Computed values

With r²SCAN+U, we obtain for LiUCl4 (I41/a) an avg. Bader vol. (Li) of 3.8 Å3, an avg. Bader vol. (U) of 20.9 Å3 and an avg. Bader vol. (Cl) of 30.4 Å3.
Calculations on Cu4HfTe4 (I-42m) with r²SCAN+rVV10 yield a modulus of elasticity in shear of 29.4 GPa, a tensile modulus of 75.8 GPa, a Poisson ratio of 0.29, a ρ of 7.19 g/cm³, a bulk modulus of 59.7 GPa and a universal anisotropy factor AU of 0.31.